Calculations on a short-circuited capacitor of monoclinic P21/c Hf0.5Zr0.5O2 (001) between O-terminated RuO2(100) electrodes (8 cation planes thick, ordered alloy, clamped to the polar phase's lattice, twofold axis a along the polar phase's long axis, rutile RuO2 strained to fit the film, abrupt single-domain model) with PBEsol with a finer k-mesh on r²SCAN+rVV10 geometries (remark: not checked against measurements; an energy is sensitive to spin; the reference film became distorted at an interface) yield an energy relative to the same capacitor with a polar film of -2 meV per formula unit.
Calculations on a shorted capacitor of tetragonal (P42/nmc) Hf0.5Zr0.5O2 (100) between RuAl(110) electrodes (8 cation planes thick, ordered alloy, clamped to the polar phase's lattice, pseudocubic indices, fourfold axis in the plane along the polar phase's long axis, CsCl-type RuAl strained to fit the film, abrupt single-domain model) with LDA on r²SCAN+rVV10 geometries (remark: not checked against measurements) yield an energy relative to the same capacitor with a polar film of 49 meV per formula unit and a part of the energy relative to the polar capacitor that comes from the two interfaces and the field of -0.08 J/m².